Within LDA, a (0001) slab of LiFe6Ge4 (lithium iron germanide) in R-3m, #166 (6.4 Å film) is found to have a N(E) within ~0.2 eV of EF of 0.876 states/eV per atom, a spin polarisation in the vicinity of the Fermi level of -40.38 % and a largest local magnetic moment (spin contribution) of 1.731 μ_B.